Simulation summary

Pt2Pd2Co5 (space group C2/m, monoclinic); EAM (force field); bulk modulus 213 GPa
Sr2Ca2Bi2Se (space group I4/mmm, tetragonal); PET-OMAD-S (machine-learned potential); bulk modulus 33 GPa
MgAgZn2Te4 (space group Ama2, orthorhombic), on the lattice of MgAgZn2Se4; PET-OMat-S (machine-learned potential); bulk modulus 59 GPa
SiGe (space group P-4m2); PET-OMat-S (machine-learned potential); bulk modulus 72 GPa
YIr2Zn3 (space group P6/mmm, hexagonal); PET-OMAD-S (machine-learned potential); bulk modulus 146 GPa
YZn2Al (space group P63/mmc, hexagonal), on the lattice of YPd2Al; HSE; bulk modulus 80 GPa
Hf6NO (space group R-3, rhombohedral); PET-OMat-S (machine-learned potential); bulk modulus 144 GPa
In5Te6 (space group C2/m, monoclinic); PET-OMAD-S (machine-learned potential); bulk modulus 34 GPa
CrBr2 (space group Cmc21, orthorhombic); r²SCAN+D3(BJ) (remark: not the ground state); bulk modulus 20 GPa
CdMg5Se6 (space group P3m1); r²SCAN; bulk modulus 51 GPa
Sc2AgCu2 (space group I4/mmm, tetragonal); MACE-MPA-0 (machine-learned potential); bulk modulus 81 GPa
Y3Ru2Sn (space group P4/mmm); HSE; bulk modulus 96 GPa
SbSeBr (space group P63mc), on the lattice of SbSeCl; rev-vdW-DF2; bulk modulus 39 GPa
Mg2HfZrSb4 (space group P2/m); PET-MAD-S 1.6 (machine-learned potential); bulk modulus 63 GPa
Ba3SiS (space group Imma, orthorhombic); SG4; bulk modulus 29 GPa
VMoPt8 (space group P4/m, tetragonal); GGA-PBEsol; bulk modulus 290 GPa